{"compound": "amorphous Si3N4 film surface with NH2 and NH site densities of 4.3 and 4.3 nm⁻², respectively", "system": "Mo(CO)6 adsorbed on a full inhibitor layer of benzotriazole (bound by benzotriazole + NH2* → C6H4N3* + NH3; 3.4 per nm²), less one molecule per cell,, 1.16 nm² cell", "method": "r²SCAN+rVV10", "remark": "not checked against measurements; one patch of a glass that a learned potential made; the slab has a lower form", "E_ads of the molecule (negative = bound) [eV]": -0.69}
{"compound": "bare (0001) face of ruthenium", "system": "MoO2Cl2 adsorbed on a full inhibitor layer of ethanol (bound by EtOH → C2H5O* + ½ H2; 5.7 per nm²), 1.57 nm² cell", "method": "r²SCAN+rVV10", "remark": "not checked against measurements; the adsorbed precursor is ionized, so this holds only at about one per cell", "E_ads of the molecule (negative = bound) [eV]": -0.72}
{"compound": "amorphous SiO2 surface with an OH density of 4.1 nm⁻²", "system": "(2,4-dimethylpentadienyl)(ethylcyclopentadienyl)ruthenium adsorbed on a full inhibitor layer of (dimethylamino)trimethylsilane (bound by SiMe3(NMe2) + H* → SiC3H9* + C2H7N; 2.8 per nm²), 1.45 nm² cell", "method": "optB88-vdW//r²SCAN+rVV10", "remark": "not checked against measurements; one patch of a glass that a learned potential made; the slab has a lower form", "E_ads of the molecule (negative = bound) [eV]": -0.79}
{"compound": "bare (110) face of tungsten", "system": "HfI4 adsorbed on a full inhibitor layer of acetic acid (bound by AcOH → C2H3O2* + ½ H2; 7.4 per nm²), less one molecule per cell,, 1.48 nm² cell", "method": "r²SCAN+rVV10", "remark": "not checked against measurements", "E_ads of the molecule (negative = bound) [eV]": -0.55}
{"compound": "bare TiN(100)", "system": "tricarbonyl(1,3-cyclohexadiene)ruthenium adsorbed on a full inhibitor layer of butanethiol (bound by BuSH → C4H9S* + ½ H2; 5.6 per nm²), less one molecule per cell,, 1.78 nm² cell", "method": "r²SCAN+rVV10", "remark": "not checked against measurements; the reference layer relaxed to a lower form", "E_ads of the molecule (negative = bound) [eV]": -0.49}
{"compound": "amorphous Al2O3 with 7.2 OH per nm²", "system": "MoF6 adsorbed on a full inhibitor layer of bis(dimethylamino)dimethylsilane (bound by SiMe2(NMe2)2 + H* → SiC4H12N* + C2H7N; 1.8 per nm²), less one molecule per cell,, 1.11 nm² cell", "method": "r²SCAN+rVV10", "remark": "not checked against measurements; includes a rearrangement of the surface; one patch of a glass that a learned potential made; the slab has a lower form", "E_ads of the molecule (negative = bound) [eV]": -1.27}
{"compound": "amorphous HfO2 surface with an OH density of 6.7 nm⁻²", "system": "dichlorobis(cyclopentadienyl)hafnium adsorbed on a full inhibitor layer of aniline (bound by aniline + OH* → C6H6N* + H2O; 4.2 per nm²), less one molecule per cell,, 1.19 nm² cell", "method": "HSE06-D3(BJ)//r²SCAN+rVV10", "remark": "not checked against measurements; one patch of a glass that a learned potential made", "E_ads of the molecule (negative = bound) [eV]": -1.04}
{"compound": "bare Mo(110)", "system": "MoO2Cl2 adsorbed on a full inhibitor layer of (diethylamino)trimethylsilane (bound by SiMe3(NEt2) → C4H10N* + SiC3H9*; 1.3 per nm²), less one molecule per cell,, 1.54 nm² cell", "method": "rev-vdW-DF2//r²SCAN+rVV10", "remark": "not checked against measurements", "E_ads of the molecule (negative = bound) [eV]": -4.34}